Compound; Space group; Theory; Remark; Result
TiRhZn; C2/c; HSE06 hybrid DFT; -; "electronic density of states near the Fermi level (within about 0.2 eV) 0.416 states/eV per atom; Voigt–Reuss–Hill shear modulus 54.30 GPa; aggregate Young's modulus Y (VRH) 146.7 GPa; ν (Hill average) 0.351; polycrystalline P-wave velocity 5.344 km/s; transverse sound velocity v_t of the polycrystalline aggregate 2.563 km/s"
SnSiO3; R-3; DFT-LDA; doubtful: it relaxed to a cell whose proportions differ from the given one's by over 8%; "Voigt–Reuss–Hill shear modulus 45.02 GPa; aggregate Young's modulus Y (VRH) 107.7 GPa; elastic tensor component C11 261.2 GPa; elastic tensor component C12 75.78 GPa; elastic tensor component C13 13.71 GPa; elastic tensor component C33 35.86 GPa"
Al4 Ta2 Zr1; I4/mmm; HSE06 hybrid DFT; -; "Voigt–Reuss–Hill shear modulus 102.0 GPa; aggregate Young's modulus Y (VRH) 248.1 GPa; elastic tensor component C11 253.4 GPa; elastic tensor component C12 106.1 GPa; elastic tensor component C13 73.71 GPa; elastic tensor component C33 295.1 GPa"
AlB2-type NbB2; P6/mmm; DFT-LDA; -; electronic density of states near the Fermi level (within about 0.4 eV) 0.344 states/eV per atom
Mn1 Ru1; P4/mmm; WC; -; "electronic density of states near the Fermi level (within about 0.4 eV) 1.135 states/eV per atom; highest spin moment of any atom 1.557 μ_B"
Ge1 Ni1 Sn2 Sr1; I4mm; r2SCAN+rVV10; -; heat of formation -0.48 eV per atom
Mn1 Sb2; Pnnm; HSE06 hybrid DFT; doubtful: it relaxed to a cell whose proportions differ from the given one's by over 8%; atomic volume 25.6 A^3/atom
Al3 Cu1 Ti2; R-3m; r2SCAN meta-GGA; -; "electronic density of states near the Fermi level (within about 0.4 eV) 0.508 states/eV per atom; spin polarization near the Fermi level -32.69 %; maximum zone-centre phonon frequency ω_max of the modelled cell 531.9 cm-1; highest spin moment of any atom 0.812 μ_B"